Simulation summary

Task: estimate the binary-encounter-Bethe (BEB) theory on Hartree-Fock orbitals with an ωB97M-V threshold result for gaseous B(OH) (name: hydroxoboron) (remark: not checked against measurements).
Answer: ⟨σ<sub>ion</sub> v⟩ for Maxwellian electrons at kT_e = 2 eV 1.3e-16 m³/s, ⟨σ<sub>ion</sub> v⟩ for Maxwellian electrons at kT_e = 3 eV 9.6e-16 m³/s, ⟨σ<sub>ion</sub> v⟩ for Maxwellian electrons at kT_e = 5 eV 5.5e-15 m³/s and ⟨σ<sub>ion</sub> v⟩ for Maxwellian electrons at kT_e = 10 eV 2.6e-14 m³/s

Task: estimate the ωB97M-V/C-PCM//B3LYP-D4 result for the aqueous cleavage of the Si-N bond of Si(NHSiH3)(NH2)2-NHSiH3 (a cluster model of silicon nitride) by HF (3 further explicit waters, etchant at 1 mol/L, associative path) (remark: this method missed its lab check; in ωB97M-V/SMD it lies below a neighboring minimum, so is no barrier from that side).
Answer: G<sub>rel</sub> of the 2nd TS (2 H transfers, T = 25 °C, zero at isolated reactants) 23.8 kJ/mol, Gibbs free energy change at 25 °C from the isolated reactants to the third transition state (transfer of hydrogen) 30.0 kJ/mol and Gibbs free energy of the fourth transition state (Si-N bond cleavage) relative to the separated reactants at 25 °C -0.7 kJ/mol

Task: estimate the r²SCAN result for an O atom (bonded to 2 In and 2 Zn at 2.02 to 2.24 Å) in amorphous phase of In-Ga-Zn-O with 4:2:3 cation stoichiometry (non-defective cell, melt-quench realization 4) (remark: such values missed their lab check; a learned potential made the glass; the sign means little, as η is near 1).
Answer: ¹⁷O quadrupole coupling constant (C_Q) -2.63 MHz and quadrupole asymmetry parameter η 0.96

Task: estimate the HSE06 (relaxed in HSE06) result for substitutional F on the O site in amorphous In-Ga-O (In:Ga = 1:1) (remark: a learned potential made the glass; not checked against measurements; the sites that gave a value needn't be typical).
Answer: standard deviation σ of the site-resolved reaction energies for filling oxygen vacancies of charge 0 from ½F<sub>2</sub> to give defects of charge +1 with the Fermi level at the bottom of the conduction band 0.45 eV and standard deviation σ of the site-resolved reaction energies for filling oxygen vacancies of charge +2 from ½F<sub>2</sub> to give defects of charge +1 with the Fermi level at the bottom of the conduction band 0.61 eV

Task: estimate the transition-state theory on ωB97M-V//r2SCAN+rVV10 result for the etch step (*Si)3SiF + HF(g) + HF(g) → (*Si)2SiF2 + *SiH + HF(g) (HF breaking the Si-Si back bond, with a second HF as the proton's relay) on Si(111) whose top-layer Si atoms each carry one H (1.15 nm² slab cell) (remark: r2SCAN+rVV10 missed its lab check on barriers).
Answer: log10 of the surface reaction rate constant in s⁻¹ at 25 °C, from the adsorbed state -21.1, log10 of the surface reaction rate constant in s⁻¹ at 250 °C, from the adsorbed state -6.7 and log10 of the surface reaction rate constant in s⁻¹ at 600 °C, from the adsorbed state 1.0

Q: What does r2SCAN on r2SCAN+rVV10 geometries give for a Ru atom (in C8H10O2Ru; bonded to 6 C, and to 2 Mo of the surface) of reacted tricarbonyl(2,3-dimethylbutadiene)ruthenium (split into C8H10O2Ru (on Mo) and CO (on Mo)) on bare Mo(110) slab (0.89 nm⁻² coverage) (remark: other products may be lower)?
A: The net Bader charge of the ruthenium atom in the ground state is 0.37 e, the final-state Bader charge of Ru, including the core-hole charge is 0.02 e and the screening electrons gained by the adsorbate with the core hole (Bader count, which overstates charge transfer) is 0.99.

Task: estimate the transition-state theory on RPBE//r2SCAN+rVV10 result for the reaction P (adatom) + Sb (top layer) → P (top layer) + Sb (adatom) (an adatom's exchange into the top layer) on clean GaSb (110) facet (in-plane supercell area 1.58 nm²) (remark: not checked against measurements; a lower path may exist).
Answer: decadic logarithm of the kinetic constant for passing over the barrier, k in s⁻¹, at 400 °C 7.2, decadic logarithm of the kinetic constant for passing over the barrier, k in s⁻¹, at 550 °C 8.2 and decadic logarithm of the kinetic constant for passing over the barrier, k in s⁻¹, at 700 °C 8.9

Task: estimate the transition-state theory on optB88-vdW//r2SCAN+rVV10 (no better than guessing on published processes) result for the initial uptake of PH3 with no inhibitor on bare Si(100), with buckled dimers (p(2×2)) versus amorphous Si2N2O with 1.7 NH2, 3.4 OH and 3.4 NH per nm² (precursor at 10 Pa) (remark: r2SCAN+rVV10 missed its lab check on sticking probabilities; first steps on ideal surfaces, not a film's selectivity; one patch of a glass that a learned potential made; the limits are for a further step that takes 1 s or no time; the slab has a lower form; this approach missed its lab check on selectivity; uptake on bare Si may be too low).
Answer: lower limit of the log10 uptake rate ratio (bare Si/Si<sub>2</sub>N<sub>2</sub>O) at 400 °C 13.4, lower limit of the log10 uptake rate ratio (bare Si/Si<sub>2</sub>N<sub>2</sub>O) at 500 °C 10.0, lower limit of the log10 uptake rate ratio (bare Si/Si<sub>2</sub>N<sub>2</sub>O) at 600 °C 7.4, log₁₀ of the bare Si to Si<sub>2</sub>N<sub>2</sub>O uptake-rate ratio at 400 °C (upper limit) 18.1, log₁₀ of the bare Si to Si<sub>2</sub>N<sub>2</sub>O uptake-rate ratio at 500 °C (upper limit) 16.7 and log₁₀ of the bare Si to Si<sub>2</sub>N<sub>2</sub>O uptake-rate ratio at 600 °C (upper limit) 15.2